We ran harmonic transition-state theory on rev-vdW-DF2 on H loss from SiH₃CH₃* to give SiH₂CH₃* and H* on the Si-terminated (112) facet of tetragonal-phase MoSi₂ already carrying 6.5 Br adatoms per nm² (in-plane cell area 1.24 nm²) (remark: this method missed its lab check on clean surfaces' barriers; the surface itself rearranges; the layer has a lower arrangement that the search missed; the layer rearranges into a higher form than its reference, and a lower one may exist) and found that its log10 of the forward rate constant in s⁻¹ (200 °C) is -1.0, its log10 of the forward rate constant in s⁻¹ (300 °C) is 1.2 and its log10 of the forward rate constant in s⁻¹ (400 °C) is 2.7.

We ran r2SCAN on the 13 O atoms (those within 4 Å of the defect) at an O vacancy (charge +2; the missing O was bonded to 1 Ga and 2 Zn; nearest metals Zn at 1.9 Å, Ga at 2.4 Å, Zn at 2.4 Å, Ga at 2.7 Å and Zn at 2.8 Å) in amorphous Ga-Zn oxide (Ga:Zn = 1:1) (remark: not checked against measurements; a learned potential made the glass; without the cell's charged background, about 0.2 eV higher per unit of positive charge) and found that its mean initial-state O 1s binding-energy shift (relative to the same atoms without the defect) is 0.22 eV.

When a Ge dangling bond (backed by two O and one Ge) near the interface of GeO2 on Ge(001) (model 2) (1.1 Å into the amorphous GeO2 from interface 1, total charge 0, reaction: Ge-H → H in one of that atom's back bonds) is calculated with r2SCAN (remark: one path at one site in one model; the bonds that change differ from those named; not checked against measurements), the forward barrier is 1.67 eV, the reverse barrier is 0.93 eV and the reaction energy (final less initial state) is 0.73 eV.

We ran HSE06-D3(BJ)//r²SCAN+rVV10 on the etch step CCl4(g) → CCl3 (near the surface, with no covalent bond to it) + Cl (on 1 In) (CCl4 breaking its C-Cl bond) on clean InP(110) (surface area of 1.47 nm² per cell) (remark: not checked against measurements) and found that its adsorption energy before reaction (negative if bound) is -0.58 eV and its reaction energy (from the separated reactants to the product) is 0.10 eV.